Simulation summary

PdBiSb (F-43m) by r²SCAN+rVV10 => n(Pd 4d) per atom summed over filled states 9.3, occupied Pd 4d band center relative to the Fermi level -3.57 eV, n(Bi 6s) per atom summed over filled states 1.9, occupied Bi 6s band center relative to the Fermi level -11.01 eV, n(Bi 6p) per atom summed over filled states 2.9, occupied Bi 6p band center relative to the Fermi level -3.69 eV
CuMnTiS4 (Imma) by r²SCAN => n(Cu 3d) per atom summed over filled states 9.6, occupied Cu 3d band center relative to the Fermi level -2.49 eV, n(Mn 3d) per atom summed over filled states 5.3, occupied Mn 3d band center relative to the Fermi level -3.59 eV, n(Ti 3d) per atom summed over filled states 2.6, occupied Ti 3d band center relative to the Fermi level -3.38 eV
ternary skutterudite Ge3Ir2S3 (R-3) by r²SCAN => n(Ge 4s) per atom summed over filled states 1.5, occupied Ge 4s band center relative to the valence band maximum -8.72 eV, n(Ge 4p) per atom summed over filled states 2.4, occupied Ge 4p band center relative to the valence band maximum -4.25 eV, n(Ir 5d) per atom summed over filled states 7.9, occupied Ir 5d band center relative to the valence band maximum -3.32 eV
Gd3ONS2 (C2/m) by r²SCAN => n(N 2p) per atom summed over filled states 4.0, occupied N 2p band center relative to the valence band maximum -0.88 eV, n(S 3p) per atom summed over filled states 4.8, occupied S 3p band center relative to the valence band maximum -1.97 eV
CrZn2Al (P4/mmm) by r²SCAN => n(Cr 3d) per atom summed over filled states 5.4, occupied Cr 3d band center relative to the Fermi level -2.07 eV, n(Zn 3d) per atom summed over filled states 9.9, occupied Zn 3d band center relative to the Fermi level -7.86 eV, n(Al 3p) per atom summed over filled states 3.0, occupied Al 3p band center relative to the Fermi level -3.98 eV
SrAu3 (Pnma) by r²SCAN => n(Au 5d) per atom summed over filled states 9.8, occupied Au 5d band center relative to the Fermi level -4.38 eV
HgCd(CO3)2 (C2/c) by r²SCAN => n(O 2p) per atom summed over filled states 4.9, occupied O 2p band center relative to the valence band maximum -3.68 eV
PrMg3 (Fm-3m) by r²SCAN => n(Pr 5d) per atom summed over filled states 3.5, occupied Pr 5d band center relative to the Fermi level -1.45 eV
K2Hg2Bi (Immm) by r²SCAN+rVV10 => n(K 3p) per atom summed over filled states 6.0, occupied K 3p band center relative to the Fermi level -15.39 eV, n(Hg 5d) per atom summed over filled states 10, occupied Hg 5d band center relative to the Fermi level -7.56 eV, n(Bi 6s) per atom summed over filled states 1.9, occupied Bi 6s band center relative to the Fermi level -10.77 eV
Y2IrAuAl4 (Amm2) by r²SCAN => n(Al 3p) per atom summed over filled states 2.3, occupied Al 3p band center relative to the Fermi level -3.06 eV
Li3YSc2Se6 (C2/m) by r²SCAN => n(Y 4d) per atom summed over filled states 1.8, n(Sc 3d) per atom summed over filled states 1.6, n(Se 4p) per atom summed over filled states 4.9, occupied Se 4p band center relative to the valence band maximum -2.05 eV
BaCm(CO3)2F (R-3m) by r²SCAN => n(C 2p) per atom summed over filled states 1.4, occupied C 2p band center relative to the valence band maximum -6.35 eV, n(O 2p) per atom summed over filled states 4.8, occupied O 2p band center relative to the valence band maximum -3.57 eV, n(F 2p) per atom summed over filled states 5.7, occupied F 2p band center relative to the valence band maximum -3.01 eV